DFT results

| Compound | Space group | Functional | E_form [eV atom⁻¹] |
|---|---|---|---|
| NiRu3Co4 | C222 | optPBE-vdW | 0.13 |